compound & symmetry & method & result \\
\hline
tetragonal Sc$_2$WIr$_5$B$_2$ & P4/mbm & DFT (r2SCAN) & nearest-neighbour bond length d(Ir–B) 2.25 Å; nearest-neighbour bond length d(Sc–B) 2.66 Å; nearest-neighbour bond length d(W–Ir) 2.67 Å \\
monoclinic FeNi$_5$Pd$_6$ & P2/m & DFT (r2SCAN) & nearest-neighbour bond length d(Ni–Pd) 2.61 Å; nearest-neighbour bond length d(Fe–Pd) 2.62 Å \\
cubic Cu$_5$FeO$_8$ & F$\bar{4}$3m & r2SCAN+U & incompressibility 190 GPa \\
monoclinic ordered BI$_2$Br & Pm & r2SCAN+rVV10 & hole effective mass at 4 degrees from the crystallographic a direction 1.1 m_0; hole mass 4° off the ab-plane normal 1.4 m_0 \\
tetragonal Co$_5$Pt & P4/mmm & DFT (r2SCAN) & saturation magnetic polarisation J$_s$ 1.63 T; spin polarization at the Fermi level -65 % \\
Fr2NiSe2 & Immm & r2SCAN+rVV10 & hole mass along the b-axis 1.2 m_0; hole eff. mass (a direction) 1.7 m_0; effective hole mass along the crystallographic c axis 2.1 m_0 \\
orthorhombic ErNiGa$_2$ & Cmcm & DFT (r2SCAN) & interband ε$_2$ at 3 eV 12; interband ε$_2$ at 5 eV 9.1 \\
tetragonal TiTaIrPt & I$\bar{4}$m2 & DFT (r2SCAN) & incompressibility 251 GPa \\